Calculated properties

We ran r2SCAN on CaAs2O6 [No. 193] and found that its band center of the strongest IR absorption is 549 cm^-1, its intensity of the strongest IR band is 2492 km/mol, its total IR intensity is 5922 km/mol and its wavenumber of the highest-lying longitudinal polar phonon is 787 cm^-1.

When SrCaLaBiO6 [No. 7] is calculated with r2SCAN, the band center of the strongest IR absorption is 334 cm^-1, the intensity of the strongest IR band is 832 km/mol, the total IR intensity is 7370 km/mol and the wavenumber of the highest-lying longitudinal polar phonon is 618 cm^-1.

We ran r2SCAN on kolbeckite (ScPO4·2H2O) and found that its band center of the strongest IR absorption is 3269 cm^-1, its intensity of the strongest IR band is 1528 km/mol, its total IR intensity is 13158 km/mol and its wavenumber of the highest-lying longitudinal polar phonon is 3568 cm^-1.

We ran r2SCAN and PBEsol+U on Cr4Se3S3 [No. 146] and found that its band center of the strongest IR absorption is 336 cm^-1, its intensity of the strongest IR band is 1277 km/mol, its total IR intensity is 3309 km/mol and its wavenumber of the highest-lying longitudinal polar phonon is 354 cm^-1.

When praseodymium oxide bromide [No. 129] is calculated with r2SCAN, the band center of the strongest IR absorption is 340 cm^-1, the intensity of the strongest IR band is 1268 km/mol, the total IR intensity is 1766 km/mol and the wavenumber of the highest-lying longitudinal polar phonon is 543 cm^-1.

When Na3Li3Fe2F12 [Ia-3d] is calculated with r2SCAN+U and HSE06, the band center of the strongest IR absorption is 480 cm^-1, the intensity of the strongest IR band is 2196 km/mol, the total IR intensity is 5232 km/mol and the wavenumber of the highest-lying longitudinal polar phonon is 630 cm^-1.

When K2Al2O3F2 [C2/m] is calculated with r2SCAN, the band center of the strongest IR absorption is 927 cm^-1, the intensity of the strongest IR band is 850 km/mol, the total IR intensity is 3501 km/mol and the wavenumber of the highest-lying longitudinal polar phonon is 1022 cm^-1.

We ran r2SCAN+U and HSE06 on Cu3TiO4 [P21/c] and found that its band center of the strongest IR absorption is 404 cm^-1, its intensity of the strongest IR band is 1646 km/mol, its total IR intensity is 6764 km/mol and its wavenumber of the highest-lying longitudinal polar phonon is 733 cm^-1.

When Ba2CaSeO6 [No. 225] is calculated with r2SCAN, the band center of the strongest IR absorption is 445 cm^-1, the intensity of the strongest IR band is 3151 km/mol, the total IR intensity is 7445 km/mol and the wavenumber of the highest-lying longitudinal polar phonon is 680 cm^-1.

When BaGaAlTe4 [No. 125] is calculated with r2SCAN+rVV10 and r2SCAN, the band center of the strongest IR absorption is 333 cm^-1, the intensity of the strongest IR band is 487 km/mol, the total IR intensity is 1612 km/mol and the wavenumber of the highest-lying longitudinal polar phonon is 354 cm^-1.

We ran r2SCAN+U and HSE06 on Mg14ZnVO16 [Pmmm] and found that its band center of the strongest IR absorption is 391 cm^-1, its intensity of the strongest IR band is 5005 km/mol, its total IR intensity is 19117 km/mol and its wavenumber of the highest-lying longitudinal polar phonon is 712 cm^-1.

When alpha-TeO2 [P41212] is calculated with r2SCAN, the band center of the strongest IR absorption is 584 cm^-1, the intensity of the strongest IR band is 939 km/mol, the total IR intensity is 3574 km/mol and the wavenumber of the highest-lying longitudinal polar phonon is 800 cm^-1.

When LiRhF6 [No. 148] is calculated with r2SCAN and HSE06, the band center of the strongest IR absorption is 632 cm^-1, the intensity of the strongest IR band is 867 km/mol, the total IR intensity is 2569 km/mol and the wavenumber of the highest-lying longitudinal polar phonon is 714 cm^-1.

We ran r2SCAN and HSE06 on LaCu2O4 [No. 15] and found that its band center of the strongest IR absorption is 565 cm^-1, its intensity of the strongest IR band is 749 km/mol, its total IR intensity is 3957 km/mol and its wavenumber of the highest-lying longitudinal polar phonon is 661 cm^-1.

We ran r2SCAN on silicon diphosphate [No. 176] and found that its band center of the strongest IR absorption is 1144 cm^-1, its intensity of the strongest IR band is 3458 km/mol, its total IR intensity is 9858 km/mol and its wavenumber of the highest-lying longitudinal polar phonon is 1291 cm^-1.

When Mn2PdO6 [C2/m] is calculated with r2SCAN+U+rVV10 and HSE06, the band center of the strongest IR absorption is 491 cm^-1, the intensity of the strongest IR band is 4177 km/mol, the total IR intensity is 8398 km/mol and the wavenumber of the highest-lying longitudinal polar phonon is 700 cm^-1.

When PdAu2F6 [No. 2] is calculated with r2SCAN+rVV10 and r2SCAN, the band center of the strongest IR absorption is 495 cm^-1, the intensity of the strongest IR band is 951 km/mol, the total IR intensity is 2312 km/mol and the wavenumber of the highest-lying longitudinal polar phonon is 616 cm^-1.

When BaSrSn [No. 62] is calculated with r2SCAN, the band center of the strongest IR absorption is 65 cm^-1, the intensity of the strongest IR band is 142 km/mol, the total IR intensity is 647 km/mol and the wavenumber of the highest-lying longitudinal polar phonon is 137 cm^-1.

When CaSbF5 [No. 14] is calculated with r2SCAN, the band center of the strongest IR absorption is 243 cm^-1, the intensity of the strongest IR band is 499 km/mol, the total IR intensity is 2335 km/mol and the wavenumber of the highest-lying longitudinal polar phonon is 555 cm^-1.

We ran r2SCAN+U and HSE06 on Zn2Ni11O13 [No. 71] and found that its band center of the strongest IR absorption is 374 cm^-1, its intensity of the strongest IR band is 4720 km/mol, its total IR intensity is 14760 km/mol and its wavenumber of the highest-lying longitudinal polar phonon is 589 cm^-1.

We ran r2SCAN+rVV10 and r2SCAN on Sr6TeSe3S2 [No. 12] and found that its band center of the strongest IR absorption is 167 cm^-1, its intensity of the strongest IR band is 427 km/mol, its total IR intensity is 2936 km/mol and its wavenumber of the highest-lying longitudinal polar phonon is 245 cm^-1.

We ran r2SCAN on BiTaO4 [I41/a] and found that its band center of the strongest IR absorption is 608 cm^-1, its intensity of the strongest IR band is 3581 km/mol, its total IR intensity is 7705 km/mol and its wavenumber of the highest-lying longitudinal polar phonon is 786 cm^-1.

When RhPSe [No. 198] is calculated with r2SCAN, the band center of the strongest IR absorption is 381 cm^-1, the intensity of the strongest IR band is 521 km/mol, the total IR intensity is 1045 km/mol and the wavenumber of the highest-lying longitudinal polar phonon is 408 cm^-1.

We ran r2SCAN+U and HSE06 on barbosalite (Fe3(PO4)2(OH)2) and found that its band center of the strongest IR absorption is 1001 cm^-1, its intensity of the strongest IR band is 1959 km/mol, its total IR intensity is 17119 km/mol and its wavenumber of the highest-lying longitudinal polar phonon is 3490 cm^-1.

When digallium pentatelluride [No. 9] is calculated with r2SCAN+rVV10 and r2SCAN, the band center of the strongest IR absorption is 53 cm^-1, the intensity of the strongest IR band is 836 km/mol, the total IR intensity is 1639 km/mol and the wavenumber of the highest-lying longitudinal polar phonon is 250 cm^-1.

We ran r2SCAN on YPO4 [P21/c] and found that its band center of the strongest IR absorption is 1030 cm^-1, its intensity of the strongest IR band is 844 km/mol, its total IR intensity is 4583 km/mol and its wavenumber of the highest-lying longitudinal polar phonon is 1188 cm^-1.

When Zr2Pt2InSb [No. 122] is calculated with r2SCAN, the band center of the strongest IR absorption is 187 cm^-1, the intensity of the strongest IR band is 378 km/mol, the total IR intensity is 982 km/mol and the wavenumber of the highest-lying longitudinal polar phonon is 223 cm^-1.

We ran r2SCAN+rVV10 and r2SCAN on AgMg2InSe4 [Cm] and found that its band center of the strongest IR absorption is 273 cm^-1, its intensity of the strongest IR band is 384 km/mol, its total IR intensity is 1731 km/mol and its wavenumber of the highest-lying longitudinal polar phonon is 330 cm^-1.

We ran r2SCAN on LiGaCl3 [No. 62] and found that its band center of the strongest IR absorption is 198 cm^-1, its intensity of the strongest IR band is 304 km/mol, its total IR intensity is 1298 km/mol and its wavenumber of the highest-lying longitudinal polar phonon is 367 cm^-1.

When Rb3Mo2Br9 [P63/mmc] is calculated with r2SCAN+U+rVV10 and HSE06, the band center of the strongest IR absorption is 248 cm^-1, the intensity of the strongest IR band is 346 km/mol, the total IR intensity is 839 km/mol and the wavenumber of the highest-lying longitudinal polar phonon is 260 cm^-1.

We ran r2SCAN on TlAs2O6 [No. 162] and found that its band center of the strongest IR absorption is 569 cm^-1, its intensity of the strongest IR band is 1390 km/mol, its total IR intensity is 6186 km/mol and its wavenumber of the highest-lying longitudinal polar phonon is 747 cm^-1.

We ran r2SCAN on AlRhO3 [No. 194] and found that its band center of the strongest IR absorption is 543 cm^-1, its intensity of the strongest IR band is 1250 km/mol, its total IR intensity is 3359 km/mol and its wavenumber of the highest-lying longitudinal polar phonon is 785 cm^-1.